First-principles data

With DFT-r2SCAN, we obtain for a (101)-oriented GaZn2Rh4Zr surface (P4/mmm) (Rh-terminated, with 2 Zn beneath) a work function Φ of 4.70 eV.
Calculations on a (011)-oriented MgB7 surface (Imma) (terminated by 2 B, with MgB2 beneath) with DFT-r2SCAN yield a surface formation energy of 2.80 J m⁻².
Calculations on the point defect H(i) in SnMg2SiAs4 (I-4) (under the most favorable growth conditions for the defect) with r2SCAN+rVV10 with HSE06 band edges (remark: further charges may be stable) yield a formation energy at the VBM for charge state +1 of 0.70 eV and a formation energy at the VBM for charge state -1 of 2.89 eV.
Calculations on Bi on Ga's site in wurtzite GaN (P63mc) with DFT-HSE06 (remark: further charges may be stable) yield an ε(+2/+1) − Ev of 1.37 eV, an Ec − ε(+2/+1) of 1.82 eV, an ε(+1/0) − Ev of 2.03 eV and a donor ionization energy (+1/0) of 1.17 eV.